First-principles data

Q: What does rev-vdW-DF2 give for the reaction Ru(EtCp)(dmpd)* + O* → Ru(CH3C(CH)CHC(CH2)CH3)(EtCp)* + OH* on Ru(0001) (dmpd: 2,4-dimethylpentadienyl) (remark: this method puts whole depositions too far uphill; an adsorbed state has a lower form, perhaps behind a barrier)?
A: The reaction energy for separately adsorbed reactants and products is -2.22 eV.

Q: What does rev-vdW-DF2//r2SCAN+rVV10 give for the reaction [C4H9O3P]H* + MoO2Cl2 → [C4H9O3P]MoOCl2(OH)* at a full inhibitor layer of butylphosphonic acid (bound by BuPO3H2 → PC4H10O3* + ½ H2; 5.9 per nm²) on clean (110) facet of Mo (A = 1.54 nm² per cell) (remark: not checked against measurements)?
A: The reaction energy from the separated reactants to the adsorbed products is -0.36 eV.